DFT results

monoclinic hafnia, nearest-neighbor N(i)–Ti(Hf) pair, charge 0, spin 1/2, about C1 symmetry, nucleus: Ti with 7 O at 1.94 to 2.54 Å and 1 N at 2.04 Å, part of the defect, 2.04 Å from the atom with the most spin / DD-PBE0 on HSE06 geometries (remark: this charge is never the stable one) / net unpaired spin inside the atomic Voronoi polyhedron -0.042 electrons
hydroxylated α-Al2O3(0001) with 15.3 bridging OH per nm², reaction O-H* + TiCp(NMe2)3 → O-Ti(C5H5)(NMe2)2* + HNMe2 (first ligand exchange), 1.37 nm² cell / r2SCAN+rVV10 (remark: not checked against measurements; includes a rearrangement after desorption; other bonds change too) / ΔE for desorption of the volatile product -0.57 eV
α-cristobalite SiO2 (101) with silanol number αOH = 4.9 nm⁻² (single silanols), surface O atom (bonded to Si, and to Mn of the adsorbate; 0.3 Å below the adsorbate-free surface's top heavy atom) beside the adsorbed product of the step O-Mn(EtCp)* + H2S → O-Mn(SH)* + EtCpH (earlier: Mn(EtCp)2 binds at O-H and loses EtCp as EtCpH), coverage 0.61 per nm² / r2SCAN+rVV10 (remark: the product may have lower forms) / bond distance R(O–Si) 1.58 Å / O(surface)-Mn(adsorbate) bond distance 1.89 Å
HF-treated Si(110) (starting termination of one H per top Si, uptake of 1.6 HF per nm²), recoil ejection of F from the surface, kick along the outward normal to the F atom, which has 1 F-Si bond to the surface and is outermost, 1.25 nm² cell at 0 K, one trajectory after a recoil of 5.33 eV, the departing fragment being the kicked atoms with any ligands that hung on them, less any that have broken away / r2SCAN molecular dynamics (remark: may be off, as the trajectory didn't conserve energy well) / greatest force pulling the departing fragment back 4.34 eV/Å / rise of the leaving fragment at the point of greatest force pulling it back 1.54 Å
a single Ru adatom at an A step (with a square microfacet), with Mn in every third site of its edge, of Ru(0001) / DFT (PBEsol) (remark: the added element's arrangement is assumed) / adatom energy at the step bottom relative to the terrace -1.185 eV
AlEt3 adsorbed on fluorinated β-Ga2O3(010), with 2.9 terminal F and 8.7 bridging F per nm², coverage 0.73 per nm², intact / RPBE-D3//r2SCAN+rVV10 (remark: not checked against measurements; partly dissociated, with a bond stretched by over 18%; counts from the monomer, though the vapour can be largely dimers; the surface is metastable, as it has a lower form; at best metastable, as a reacted form is lower in r2SCAN+rVV10; a bond of the surface opens) / ΔE_ads (negative means binding) -2.47 eV
initially clean Mo(110) with 7.2 Br atoms added per nm², recoil ejection of MoBr2 from the surface, kick along the outward normal to the group MoBr2 as a whole with ligands that it shared with its neighbours, which has 10 Mo-Mo and 4 Br-Mo bonds to the surface and whose Mo lies 2.08 Å below the highest atom, 0.84 nm² cell at 0 K, one trajectory after a recoil of 9.642 eV / r2SCAN molecular dynamics / strongest force attracting the MoBr2 species back towards the surface 4.40 eV/Å / height gain of the MoBr2 at peak restoring force 1.16 Å / MoBr2 desorption angle, measured from the normal as it comes clear 10 deg / tangential translational energy of the MoBr2 fragment as it breaks free of the surface 0.01 eV / kinetic energy of MoBr2 in its center-of-mass frame as it clears the surface 0.33 eV / slab kinetic energy as MoBr2 clears the surface 0.73 eV
wurtzite-phase ZnO(10-10) carrying 3.0 terminal OH/nm², 3.0 bridging OH/nm² and 3.0 H2O/nm², reaction O-H* + SiH(NMe2)3 → O-SiH(NMe2)2* + HNMe2 (first ligand exchange), 1.34 nm² cell / rev-vdW-DF2//r2SCAN+rVV10 (remark: r2SCAN+rVV10 missed its lab check on barriers; a higher saddle may lie on the way; a lower path may exist; the path ends above the lowest product, and the step's own rise may be far lower) / energetic span δE, max(Ej − Ei) with state j after state i, desorption included 0.61 eV
bare Rh(111) surface, band of the skeletal bend at CH bonded to two C and Rh (mixed with the antisymmetric Rh-C stretch of CH bonded to two C and Rh; Rh-C stretch of CH bonded to two C and Rh; the 3rd highest in wavenumber of 3 such; one mode per cell) at the reacting site after the step RuCp2 → Ru(C5H5)* + C5H5*, 1.0 nm² cell / r2SCAN+rVV10 (remark: not checked against measurements; the product may have lower forms) / IR intensity per cell from the dynamic dipole normal to the surface 0.0 km/mol
aqueous cleavage of the Si-O bond of Si(OH)2-O in the ring Si(OH)2O(SiH2O) (a cluster model of strained SiO2) by HF2⁻ with NH4⁺, 3 further explicit waters, etchant at 1 mol/L, its parts already together, associative path / PBE0-D3(BJ)/SMD//B3LYP-D4 (remark: this method missed its lab check) / overall free-energy barrier ΔG‡ (25 °C, largest climb from the reactants or any earlier minimum) 27.3 kJ mol⁻¹ / lg(k/s⁻¹) per bond from Eyring theory at 25 °C and c(preassociated etchant) = 1 mol/L 8.0
fluorinated monoclinic ZrO2(-111), with 18.0 F per nm², reaction Zr(THF)2* + 4 F* → Zr vacancy + ZrF4(THF)2(g) at a top Zr atom (originally bonded to 6 F; already out on the surface, 6.4 Å from its lattice site), in a rebuilt form of the surface, 1.33 nm² cell / rev-vdW-DF2//r2SCAN+rVV10 (remark: not checked against measurements; the last uptake includes an O atom's return to its site; the surface has many rebuilt forms, and lower ones may exist; the surface is metastable, as it has a lower form) / E_des of the etch product 3.16 eV